Calculated properties

| Compound | Case | Theory | Remark | Infrared intensity (per cell, field normal to the surface) [km/mol] |
|---|---|---|---|---|
| low-cristobalite SiO2(101) (single-silanol coverage: 4.9 nm⁻²) | band of the O-H stretch of weakly hydrogen-bonded OH bonded to Si (the higher in wavenumber of 2 such; 2 modes per cell) at the reacting site before the step O-H* + Hf(NEt2)4 → O-Hf(NEt2)3* + HNEt2, lateral cell size 1.6 nm² | r2SCAN+rVV10 | not checked against measurements | 8.9 |
| diamond C(111):H surface (one H per top-layer C) | band of the symmetric N-C stretch of CH3 bonded to N (mixed with the motion of the slab's own bonds; 4 modes per cell) at the reacting site after the step C-H* + Hf(NMe2)4 → C-Hf(NMe2)3* + HNMe2, lateral cell size 0.9 nm² | r2SCAN+rVV10 | not checked against measurements; the product may have lower forms; less sure, as it couples to atoms that were held | 20 |